compound & space group & method & shear modulus [GPa] & E-modulus [GPa] \\
\hline
rhombohedral strontium lanthanum telluride (SrLaTe$_{2}$) & R-3m & r2SCAN & 25 & 63 \\